Simulation summary

r2SCAN meta-GGA gives a (101) slab of PtGaSi [P4/nmm] (10.1-Å-thick slab) a surface energy of 1.0 J/m².
HSE06 hybrid DFT gives sodium strontium orthoborate (NaSrBO$_{3}$) [P2$_{1}$/c] a theoretical widest gap near the Fermi level of 5.621 eV and a theoretical gap between filled and empty levels of 5.621 eV.
DFT (PBEsol) predicts that beryllium substituting for silicon in Mn5Si3-type Y$_{5}$Si$_{3}$ (substituted fraction x = 1/18) has a density of states within about 0.4 eV of the Fermi level of 0.727 states/eV per atom.
SG4 gives CuIn$_{3}$As$_{2}$Se$_{2}$ [P$\bar{4}$m2] a theoretical gap between filled and empty levels of 0.000 eV.
MACE-MPA-0 (machine-learned potential) predicts that a (11$\bar{2}$0) slab of Ta$_{3}$Ru$_{4}$Al [R$\bar{3}$m] (4.4-Å-thick slab) has a surface energy of 2.0 J/m².
SevenNet-0 (machine-learned potential) gives a neutral missing nitrogen atom (site 3 of 4) in Al$_{6}$N$_{4}$PSb [Cm] (24-atom supercell, referenced to the pure elements) a formation energy of 2.2 eV.
PET-MAD-S 1.6 (machine-learned potential) gives a neutral F vacancy (next to 2 Ca) in Cs4CaF5 [I4/m] (30-atom cell, from the pure elements) a formation energy of 7.3 eV.
SG4 predicts that mercury substituting for aluminum (4-fold site) in ScNiAl$_{4}$ [P2$_{1}$/m] (substituted fraction x = 1/16) has a substitution energy of 0.9 eV.
r2SCAN meta-GGA predicts that a (110) slab of MoGaO$_{4}$ [I4$_{1}$md] (9.2-Å-thick slab) has a work function of 5.3 eV.
HSE06+D3(BJ) gives NbMo$_{3}$S$_{3}$Se$_{5}$ [Cm] a density of states within about 0.4 eV of the Fermi level of 0.226 states/eV per atom.
r2SCAN meta-GGA gives a (001) slab of Pt$_{2}$Cu [Cmcm] (9.7-Å-thick slab) a work function of 5.4 eV.
r2SCAN meta-GGA predicts that a (001) slab of Ti$_{5}$Co$_{6}$Zn [Immm] (12.4-Å-thick slab) (remark: doubtful) has a surface energy of 2.6 J/m².
BEEF-vdW predicts that a (10$\bar{1}$0) slab of CaAs [P$\bar{6}$2m] (18.0-Å-thick slab) (remark: doubtful: it includes the strain energy of another functional's geometry) has a surface energy of 0.9 J/m².
mTASK gives MgGa2Se2Te2 [C2] a mean electron effective mass of 0.45 electron masses.
PBEsol+DMFT gives Ca$_{2}$LaNi [P4mm] a largest lasting moment of a d shell in the paramagnet of 0.064 μB, a largest instantaneous moment of a d shell of 0.978 μB and a mass enhancement of the quasiparticles of 1.081.
r2SCAN meta-GGA gives BaMgLa$_{2}$O$_{5}$ [Immm] a theoretical band gap of 3.0 eV.
r2SCAN meta-GGA gives lead substituting for gallium (site 1 of 3) in Ga$_{3}$Al$_{5}$P$_{8}$ [R3m] (substituted fraction x = 1/9) (remark: doubtful) a net spin moment of the cell of 0.250 μB and a largest spin moment on one atom of 0.030 μB.
optB88-vdW predicts that a neutral Pt vacancy (site 3 of 4) in Pt4S2Se5Te [P3m1] (36-atom cell, from the pure elements) (remark: doubtful: it includes the strain energy of another functional's geometry) has a formation energy of 2.8 eV.
HSE06 hybrid DFT predicts that CoPt$_{2}$Al$_{4}$ [R$\bar{3}$m] has a density of states within about 0.4 eV of the Fermi level of 0.136 states/eV per atom.
HSE06 hybrid DFT gives a (110) slab of CoSn$_{4}$ [I4$_{1}$/acd] (8.7-Å-thick slab) a work function of 4.2 eV.
r2SCAN meta-GGA gives Fe$_{2}$Co$_{3}$Ga [C2/m] a mean distance from Co to its 12 nearest neighbours of 2.582 Å and a mean distance from Fe to its 12 nearest neighbours of 2.594 Å.
r2SCAN meta-GGA gives Y3NiPtAg3 [P-62c] a volume of 21 Å³ per atom.
HSE06+D3(BJ) gives a sheet of HfTiSe2Te2 [Cm] (1 layer) a density of states within about 0.2 eV of the Fermi level of 0.135 states/eV per atom.
DFT-LDA gives a neutral native nickel interstitial in Ni$_{3}$Ga$_{7}$ [Im$\bar{3}$m] (40-atom supercell) a density of states within about 0.4 eV of the Fermi level of 0.286 states/eV per atom.